First-principles data

* an isolated pair of neutral Cu and Se atoms, lowest electronic state found, relative to the separate atoms: scalar-relativistic r²SCAN (remark: not checked against measurements) interatomic potential at 2 Å -2.806 eV
* NH2 adsorbed on Si(100)-(2×1), with one NH2 and one H on each dimer, and every NH2 on the same side of the row, coverage 0.85 per nm², intact: RPBE-D3//r²SCAN+rVV10 (remark: not checked against measurements; at best metastable, as a reacted form is lower in r2SCAN+rVV10; a bond of the surface opens) ΔE_ads (negative means binding) -1.73 eV
* monoclinic (P21/c) ZrO2 with Sc on 6.25% of the cation sites, compensating vacancies on 1.56% of the O sites and uncompensated vacancies on 3.12% of the O sites, stress-free, one quasi-random Zr30Sc2O61 cell: r²SCAN+rVV10 β 99.1 °, unit-cell volume per cation site 34.95 Å^3
* non-crystalline In–Ga–Zn oxide with [In]:[Ga]:[Zn] = 4:2:3, In atom (bonded to 6 O at 2.08 to 2.34 Å), defect-free, quenched sample 4: HSE06 on r²SCAN geometries (remark: such values missed their lab check, which had only other elements; a learned potential made the glass; the sign means little, as η is near 1) nuclear quadrupole interaction constant C_Q(¹¹⁵In) 211 MHz
* Ni–I bond cleavage NiI* → Ni* + I* on the Ni/Si-terminated (111) face of NiSi: RPBE//rev-vdW-DF2 forward barrier Ea,fwd, referenced to the adsorbed reactant 0.46 eV
* hydroxylated monoclinic HfO2(-111), with 2.3 terminal OH and 2.3 bridging OH per nm², gain peak (mostly the O-H stretch of hydrogen-bonded OH bonded to two Hf; the lower in wavenumber of 2 such) in the infrared difference spectrum (after less before, reacting groups only, field normal to the surface, 20 cm-1 line width) of the step O-H* + WF6 → O-WF5* + HF, 1.3 nm² cell: r²SCAN+rVV10 (remark: not checked against measurements; the product may have lower forms) IR band strength gained per cell, quoted for a single line with the same peak height 24 km/mol
* InGaZnO4 (amorphous, low density, 5.24 g/cm³), O atom (bonded to 3 In at 2.06 to 2.11 Å), defect-free, quenched sample 6: HSE06 on r²SCAN geometries (remark: such values missed their lab check; a learned potential made the glass) ¹⁷O C_Q 5.27 MHz
* extrinsic stacking fault on (1 1 1) with displacement vector 1/6[1 1 -2] on each of two planes in fcc Ir: PBEsol + Landauer transport (remark: the same calculation in r2SCAN missed its lab check) area-normalized resistance 0.106 fΩ m², electron reflection coefficient R (mean) 16.8 %, Landauer conductance per unit area 1.594 ×10¹⁵ S/m²
* F_O defect in a-In-Zn-O (In/Zn = 2/1), charge +1, as a fluoride ion, with F bonded to In at 2.10 Å, In at 2.11 Å: r2SCAN (remark: a learned potential made the glass) highest local vibrational mode frequency of the defect (harmonic, frozen host) 472 1/cm, Bader charge of that F -0.79 e
* rhombohedral Sb2Te3, B_{Te}, on the 6c site with 3 Sb neighbours at a mean 3.00 Å: DD-RSH-CAM (remark: this charge state isn't settled) closest boron–tellurium distance, charge state +1 2.27 Å, off-center distance of the B dopant, charge state +1 2.06 Å
* 2H-WSe2 (P63/mmc) with N on 2.08% of the Se sites (6.7×10²⁰ cm⁻³), bulk layered crystal, periodic array of neutral dopants, at the undoped r2SCAN+rVV10 lattice, no spin-orbit coupling: r²SCAN on r²SCAN+rVV10 geometries (remark: not checked against measurements; its carriers are neither clearly free nor bound) shift of the conduction band minimum on doping, referenced to the host atomic cores 0.071 eV, remaining spectral weight at the bottom of the conduction band 93 %, N character at the bottom of the conduction band 0.2 %, conduction band edge spin splitting (minority minus majority) 0.007 eV
* perovskite SrTiO3, (001) film at -2% biaxial strain, space group I4cm, pseudocubic axes a ≤ b: r²SCAN+rVV10 (remark: this method missed its lab check; the cell is polar, so this may be a frozen ferroelectric's response; r2SCAN+rVV10 missed a lab check of how strain shifts anatase's soft mode; omits the quantum motion that keeps real SrTiO3 non-polar) frequency of the a-polarised soft phonon 150 1/cm, b-axis soft-mode frequency 150 1/cm, frequency of the c-polarised soft phonon 137 1/cm, relative contribution of the soft mode to the lattice dielectric constant along a 0.38, fraction of the b-axis ionic permittivity due to the soft mode 0.38, relative weight of the soft mode in the phonon part of the permittivity (E ∥ c) 0.28
* bare Ru(0001) slab, reaction Ta(NMe2)5 → C10H29N5Ta* + H* (by C-H scission; Ta(NMe2)5 = pentakis(dimethylamido)tantalum) at a full inhibitor layer of bis(dimethylamino)dimethylsilane (bound by SiMe2(NMe2)2 → SiC6H17N2* + ½ H2; 1.9 per nm²), 1.57 nm² cell: rev-vdW-DF2//r²SCAN+rVV10 (remark: not checked against measurements; a product has no bond to the surface, and might desorb; the inhibitors move aside, over an unknown barrier) E(adsorbed products) − E(separated reactants) 0.47 eV
* the gas-phase dissociative ionization e⁻ + RuCpEt(CO)2 → RuCpEt(CO) + CO⁺ + 2 e⁻: ωB97M-V//ωB97X-D3(BJ) (remark: not checked against measurements) thermodynamic threshold (T = 0 K) 15.59 eV
* hydroxylated h-La2O3(0001) (rearranged, surface OH) after OH → Br substitution at 0.8 nm⁻², 1.20 nm² cell: r²SCAN+rVV10 (remark: from a provisional projection) pre-modification mean ICOHP of the back bonds to O that survive, at surface La that becomes bonded to 1 added Br -3.16 eV, ⟨ICOHP⟩ of intact La–O backbonds, after modification, surface La with 1 added Br -3.28 eV
* AlB2-type NbB2 (P6/mmm), (10-11) top surface, current along [-12-10], single crystal with fully diffuse surfaces: r²SCAN + a Boltzmann size-effect model (remark: not checked against measurements; its bulk resistivity comes from a calculation that missed its lab check) ρ(295 K) of a square wire, w = h = 5 nm 22.0 μΩ·cm, ρ(295 K) of a square wire, w = h = 10 nm 15.8 μΩ·cm, ρ(295 K) of a square wire, w = h = 20 nm 12.7 μΩ·cm